crystal & system & method & remark & bond dissociation energy at 0 K [eV] \\
\hline
cleavage of the ScCl$_{3}$–C$_{2}$H$_{4}$ bond in gas-phase ScCl$_{3}$(C$_{2}$H$_{4}$) & - & ωB97M-V//ωB97X-D3(BJ) & not checked against measurements & 0.83 \\
H atom loss from gaseous ZnH(SH) to form Zn(SH) & - & r²SCAN-D4//ωB97X-D3(BJ) & not checked against measurements & 3.27 \\
O atom loss from gaseous SbO$_{2}$(OH) to form SbO(OH) & - & B2GP-PLYP-D3(BJ)//ωB97X-D3(BJ) & not checked against measurements & 2.17 \\
gas-phase dissociation CrO2HEt → CrO2Et + H & - & CCSD(T)//ωB97X-D3(BJ) & not checked against measurements; some of this molecule's thresholds have a large triples correction & 2.43 \\
cleavage of the SnH$_{2}$–PH$_{3}$ bond in gas-phase SnH$_{2}$(PH$_{3}$) & - & CCSD(T)//ωB97X-D3(BJ) & not checked against measurements & 0.58 \\
the gas-phase dissociation PMe2(OtBu) → PMe2 + OtBu & - & ωB97M-V//ωB97X-D3(BJ) & not checked against measurements & 3.70 \\
the gas-phase dissociation (CH2SiH3)2 → CH2SiH3 + CH2SiH3 & parent molecule: 1,4-disilabutane & r²SCAN-D4//ωB97X-D3(BJ) & not checked against measurements & 3.16 \\
gas-phase dissociation ZnEt2(PMe3) → ZnEt2 + PMe3 & - & ωB97M-V//ωB97X-D3(BJ) & not checked against measurements & 0.34 \\
gas-phase bond cleavage of CHF=CH giving C$_{2}$H$_{2}$ + F & parent molecule: 2-fluorovinyl radical & PBE0-D3(BJ)//ωB97X-D3(BJ) & not checked against measurements & 2.19 \\
the gas-phase dissociation Ni(EtCp)(OH) → Ni(OH) + EtCp & - & r²SCAN-D4//ωB97X-D3(BJ) & not checked against measurements & 3.63 \\
gas-phase dissociation BH3(NHMe2) → BH3 + HNMe2 & - & B2GP-PLYP-D3(BJ)//ωB97X-D3(BJ) & not checked against measurements & 1.44 \\
cleavage of the AlF–OH bond in gas-phase AlF(OH) & - & B2GP-PLYP-D3(BJ)//ωB97X-D3(BJ) & not checked against measurements & 3.33 \\